Compound	System	Functional	Remark	Lower limit of log10 of the uptake rate on TiN(100) over that on SiO2 (150 °C)	Lower limit of log10 of the uptake rate on TiN(100) over that on SiO2 (250 °C)	Lower limit of log10 of the uptake rate on TiN(100) over that on SiO2 (350 °C)	Upper limit of log10 of the uptake rate on TiN(100) over that on SiO2 (150 °C)	Upper limit of log10 of the uptake rate on TiN(100) over that on SiO2 (250 °C)	Upper limit of log10 of the uptake rate on TiN(100) over that on SiO2 (350 °C)
bare TiN(100) vs. amorphous SiO2 (4.1 OH nm⁻²)	initial uptake of (1-ethyl-1,4-cyclohexadiene)(ethylbenzene)ruthenium after the inhibitor trimethoxy(propyl)silane (100 Pa; a full layer wherever it stays), P_prec = 10 Pa	transition-state theory on r2SCAN+rVV10 (no better than guessing on published processes)	this method missed its lab check on sticking probabilities; first steps on ideal surfaces, not a film's selectivity; one patch of a glass that a learned potential made; the limits are for a further step that takes 1 s or no time; the reference surface relaxed to a lower form; the slab has a lower form; this approach missed its lab check on selectivity; uptake on SiO2 is rough; uptake on TiN(100) may be too low	-26.5	-6.6	-5.7	-22.1	0.6	1.9